Crystal	Space group	Method	Remark	Maximum local spin moment [μ_B]
Ni₂RhSn	P4/mmm, no. 123	DFT (LDA)	doubtful: the smearing may have much effect on the result	0.001
Am2O2BrCl	P4mm	DFT-r2SCAN	-	6.016